According to r2SCAN meta-GGA, La2GeSi (space group Pmc21) has a resistivity times mean free path along worst axis of 38.3 ×10⁻¹⁶ Ω m².
According to r2SCAN meta-GGA, In4GaSn (space group P4/mmm) has a resistivity times mean free path along worst axis of 7.90 ×10⁻¹⁶ Ω m².
At the r2SCAN meta-GGA level, AlPd2Zr3 (space group #123) shows a resistivity times mean free path along worst axis of 11.6 ×10⁻¹⁶ Ω m².
According to r2SCAN meta-GGA, In17Ca2 (space group #166) has a resistivity times mean free path along worst axis of 19.6 ×10⁻¹⁶ Ω m².